First-principles data

PET-MAD run on W6TeBr3Cl7 (R32), (01-12) surface finished: adsorption energy of whole H2 by a learned potential, which relaxed the structures = -0.34 eV
PET-MAD run on As₁₇Nb₂₄S₁₀ (#8), (001) face finished: adsorption energy of whole H2 by a learned potential, which relaxed the structures = -0.70 eV
PET-MAD run on Co₂Ge₂Pr (#139), (001) face finished: adsorption energy of whole H2 by a learned potential, which relaxed the structures = -0.08 eV